Computed values

| Formula | System | Theory | Remark | C_Q(⁶⁷Zn) [MHz] | ηQ |
|---|---|---|---|---|---|
| amorphous InGaZnO4 (a-InGaZnO4) | Zn atom (with a share of the trapped electrons; neighbours O at 1.97, 2.02 and 2.07 Å; nearest metal Zn at 2.38 Å; 2.65 Å from the defect) at interstitial H (charge -1; as a hydroxyl; nearest metals Zn at 2.5 Å, Ga at 2.7 Å, Zn at 2.7 Å, In at 2.8 Å and Zn at 2.8 Å) | r²SCAN | such values missed their lab check; a learned potential made the glass; metals trap two of the electrons, and in HSE06 such forms are almost never as stable as charge +1; includes a lasting rearrangement of the glass; the sign means little, as η is near 1 | 16.4 | 0.90 |